Compound	Symmetry	Case	Functional	Atomic volume [Å³/atom]
HfZrB	P2/m, no. 10	1 + 1 superlattice	r2SCAN	17
Ge2AsP	Amm2	1 + 1 superlattice	r2SCAN+rVV10	19
BaFeCoP2	I-4m2	-	MACE-MPA-0 (machine-learned potential)	18
Ta2NiRh	P2/m, no. 10	4 + 4 superlattice	MACE-MPA-0 (machine-learned potential)	15
YOs2	Fd-3m, no. 227	-	HISS	18
ZrTiO4	P21/m	4 + 4 superlattice	rigid-ion Morse (force field)	12
Zn2CrWN4	P3m1, no. 156	1 + 1 superlattice	PBEsol	10
LaCuZn2Si	Imm2, no. 44	-	r2SCAN	18
CoSi	C2/m	-	HSE06	11
Cr4Ga	I4/m	-	PET-OMat-S (machine-learned potential)	12
ZrRu2SiGe	Pmmn, no. 59	2 + 2 superlattice	HSE06	16
HfTiZnN	P2/m, no. 10	1 + 1 superlattice	PBEsol	14